Simulation summary

r2SCAN gives Cs3Fe4(PO4)4 [P1] (remark: the magnetic order is undecided) a site magnetic moment (max.) of 3.46 μ_B, a magnetisation μ_0M of 0.43 T and an abs((N_↑ − N_↓)/(N_↑ + N_↓)) at E_F of 100 %.